Calculated properties

PET-OMat-S (machine-learned potential) run on Sn2CdBi2 in I4/mmm finished: min. optical phonon freq. at Γ (imag. as negative) = -70.46 cm⁻¹
GGA-PBEsol run on CoCu3 in Pm-3m finished: min. optical phonon freq. at Γ (imag. as negative) = 178.7 cm⁻¹
PET-OMat-S (machine-learned potential) run on HgCdSTe in R3m, +2% biaxial strain in the (0001) plane finished: min. optical phonon freq. at Γ (imag. as negative) = 19.45 cm⁻¹
MACE-MPA-0 (machine-learned potential) run on MnCoZn4 in Immm finished: min. optical phonon freq. at Γ (imag. as negative) = 32.07 cm⁻¹
MACE-MPA-0 (machine-learned potential) run on Al3PtAu2 in P4/mmm (remark: doubtful: it relaxed to a cell whose proportions differ from the given one's by over 8%) finished: min. optical phonon freq. at Γ (imag. as negative) = 32.78 cm⁻¹
GGA-PBEsol run on Tl2PdO2 in Immm finished: min. optical phonon freq. at Γ (imag. as negative) = -47.09 cm⁻¹
SevenNet-l3i5 (machine-learned potential) run on B5SbAs4 in R3m finished: min. optical phonon freq. at Γ (imag. as negative) = 65.43 cm⁻¹
PET-OMat-S (machine-learned potential) run on La4SnSiGe4 in P4/m finished: min. optical phonon freq. at Γ (imag. as negative) = -61.75 cm⁻¹
PET-OMat-S (machine-learned potential) run on Mg2FeCu3 in R-3m (remark: not the ground state) finished: min. optical phonon freq. at Γ (imag. as negative) = 108.1 cm⁻¹
r²SCAN run on C15 ZrCo2 finished: min. optical phonon freq. at Γ (imag. as negative) = 114.2 cm⁻¹
SevenNet-0 (machine-learned potential) run on V4Ni3Co in P4/mmm finished: min. optical phonon freq. at Γ (imag. as negative) = 84.53 cm⁻¹
r²SCAN run on Cr3Fe in Pm-3n (remark: doubtful) finished: min. optical phonon freq. at Γ (imag. as negative) = 150.2 cm⁻¹
GGA-PBEsol run on Pd3In2 in P-3m1 finished: min. optical phonon freq. at Γ (imag. as negative) = 79.79 cm⁻¹
PET-OMat-S (machine-learned potential) run on CaCd2AsSb in P3m1 finished: min. optical phonon freq. at Γ (imag. as negative) = 53.32 cm⁻¹
MACE-MPA-0 (machine-learned potential) run on Ba2NiCuAs2 in P-6m2 finished: min. optical phonon freq. at Γ (imag. as negative) = 69.95 cm⁻¹
PET-OMAD-S+D3(BJ) (machine-learned potential) run on Hf2SnSSe5 in P3m1 finished: min. optical phonon freq. at Γ (imag. as negative) = 25.49 cm⁻¹
MACE-MPA-0 (machine-learned potential) run on MgSc4Ir2 in R-3m finished: min. optical phonon freq. at Γ (imag. as negative) = 68.85 cm⁻¹
PET-OMAD-S+D3(BJ) (machine-learned potential) run on C5H6O2 in P21/c, at p = 4.5 GPa finished: min. optical phonon freq. at Γ (imag. as negative) = 64.31 cm⁻¹
GGA-PBEsol run on K3Tl3H4F2 in C2 finished: min. optical phonon freq. at Γ (imag. as negative) = -252.2 cm⁻¹
SevenNet-0 (machine-learned potential) run on Mn3AlTe6 in Pm finished: min. optical phonon freq. at Γ (imag. as negative) = 17.40 cm⁻¹
PET-OMat-S (machine-learned potential) run on LaAuZnAs2 in P3m1 finished: min. optical phonon freq. at Γ (imag. as negative) = 48.30 cm⁻¹
PET-OMat-S (machine-learned potential) run on Nb3Co3Cu4 in P3m1 finished: min. optical phonon freq. at Γ (imag. as negative) = 34.76 cm⁻¹
PET-OMat-S (machine-learned potential) run on GdSbO4 in P2/c finished: min. optical phonon freq. at Γ (imag. as negative) = 94.35 cm⁻¹
PET-OMat-S (machine-learned potential) run on ZrSiC2 in P63mc finished: min. optical phonon freq. at Γ (imag. as negative) = 52.88 cm⁻¹
PET-MAD-S 1.6 (machine-learned potential) run on GaNbCN in P-6m2 finished: min. optical phonon freq. at Γ (imag. as negative) = 34.61 cm⁻¹
rVV10 run on C4F4S3 in P-1 finished: min. optical phonon freq. at Γ (imag. as negative) = 36.27 cm⁻¹
GGA-PBEsol run on NaNbO2 in P-6m2 finished: min. optical phonon freq. at Γ (imag. as negative) = 142.3 cm⁻¹
PET-OMat-S+D3(BJ) (machine-learned potential) run on LiVRhTl in F-43m finished: min. optical phonon freq. at Γ (imag. as negative) = 174.0 cm⁻¹
GGA-PBEsol run on W3RuS4 in P-1 finished: min. optical phonon freq. at Γ (imag. as negative) = 98.84 cm⁻¹
r²SCAN run on Sc5In3 in Cmmm (remark: doubtful: it relaxed to a cell whose proportions differ from the given one's by over 8%) finished: min. optical phonon freq. at Γ (imag. as negative) = 34.73 cm⁻¹
HSE run on Cd2HfZrN4 in P2/m finished: min. optical phonon freq. at Γ (imag. as negative) = 69.46 cm⁻¹
PET-OMat-S (machine-learned potential) run on In3Ga5N7Sb in Pm finished: min. optical phonon freq. at Γ (imag. as negative) = 22.31 cm⁻¹